Calculated properties

α-cristobalite SiO2(101) with 2.4 OSiMe3 and 2.4 OH per nm², C atom (in C2H2; bonded to H and C, and to C of the surface) of reacted C2H2 (turned into C3H5 (with CH3 from the slab, on Si)), coverage 0.61 per nm² by r²SCAN+rVV10 (remark: one of several forms of this termination; other products may be lower) => C-H bond distance 1.09 Å, bonded C–C distance 1.34 Å, C–C bond length to the surface 1.49 Å, height h above the top non-H atom of the adsorbate-free slab -1.7 Å
monoclinic hafnium dioxide in P21/c, monoclinic, Sc-C pair (Sc(Hf)–C(O)), most stable configuration of each charge state by DFT (r2SCAN) (remark: its two charges lie on unlike sites or axes; not checked against measurements) => (+3/+2) thermodynamic transition level above the valence band edge 1.87 eV, pressure dependence of the (+3/+2) level above E_V, d(E_T − E_V)/dP -38 meV/GPa, linear pressure coefficient of E_CBM − ε(+3/+2) 44 meV/GPa